Within r²SCAN+rVV10, defect chalcopyrite zinc indium selenide is found to have a vibrational free energy at 50 K of 25 meV per atom, a vibrational free energy at 100 K of 19 meV per atom, a vibrational free energy at 200 K of -5 meV per atom, a vibrational free energy at 298 K of -40 meV per atom, a vibrational free energy at 600 K of -191 meV per atom and a vibrational free energy at 1000 K of -452 meV per atom.

Conduction electrons in α-PbO2-type tin(IV) oxide was studied in r²SCAN with spin–orbit coupling, where its Seebeck coefficient S at T = 900 K and doping concentration 1e+18 cm⁻³ equals -438 μV K⁻¹, its Seebeck coefficient S at T = 900 K and doping concentration 1e+19 cm⁻³ equals -245 μV K⁻¹ and its Seebeck coefficient S at T = 900 K and doping concentration 1e+20 cm⁻³ equals -90 μV K⁻¹.

Within r2SCAN meta-GGA, hemimorphite (Zn4Si2O7(OH)2·H2O) is found to have a largest electro-optic tensor element rij of 0.88 pm/V, a maximum n³r of 3.85 pm/V and a maximum n³r/ε with ε along the applied field of 0.71 pm/V.

Within r²SCAN and r²SCAN+rVV10, rhombohedral TlErTe2 (R-3m) is found to have a high-frequency dielectric constant ε∞ of 8.97, a lattice contribution to the static dielectric constant of 11.4, a n of 3.00, a linear birefringence of 0.107, a R (below Eg) of 0.249 and an electronic part of the polarisability (αel) of 23.2 Å³ per formula unit.

olivine-type Er2ZnS4 was studied in r2SCAN meta-GGA, where its root-mean-square displacement of Er along one axis at 298 K equals 0.093 angstrom, its root-mean-square displacement of Zn along one axis at 298 K equals 0.110 angstrom and its root-mean-square displacement of S along one axis at 298 K equals 0.095 angstrom.

BaCa4Co2N4 (P4/ncc) was studied in r2SCAN meta-GGA, where its mean phonon frequency ⟨ω⟩ for Ba atoms equals 83 1/cm, its mean phonon frequency ⟨ω⟩ for Ca atoms equals 209 1/cm, its mean phonon frequency ⟨ω⟩ for Co atoms equals 210 1/cm and its mean phonon frequency ⟨ω⟩ for N atoms equals 405 1/cm.

Within r²SCAN with spin–orbit coupling, holes in Au3ScO6 (P-1) (remark: The undoped crystal's own electrons and holes change the coefficient by 10 μV/K or more up to 10¹⁸ per cm³ at 900 K, and the second set's often at heavier doping and lower temperature too. Those values hang on the gap, and on giving electrons and holes the same relaxation time. r2SCAN usually makes a gap too narrow. HSE06 gives these bands a gap of 2.52 eV) is found to have a Seebeck coefficient S at T = 300 K and doping concentration 1e+18 cm⁻³ of 605 μV K⁻¹, a Seebeck coefficient S at T = 300 K and doping concentration 1e+19 cm⁻³ of 408 μV K⁻¹, a Seebeck coefficient S at T = 300 K and doping concentration 1e+20 cm⁻³ of 218 μV K⁻¹ and a Seebeck coefficient S at T = 300 K and doping concentration 1e+21 cm⁻³ of 95 μV K⁻¹.

Holes in tetragonal Nb2Rh2InSb (I-42d) was studied in HSE06 with spin–orbit coupling, where its Seebeck coefficient S at T = 900 K and doping concentration 1e+18 cm⁻³ equals 410 μV K⁻¹, its Seebeck coefficient S at T = 900 K and doping concentration 1e+19 cm⁻³ equals 414 μV K⁻¹, its Seebeck coefficient S at T = 900 K and doping concentration 1e+20 cm⁻³ equals 234 μV K⁻¹ and its Seebeck coefficient S at T = 900 K and doping concentration 1e+21 cm⁻³ equals 94 μV K⁻¹.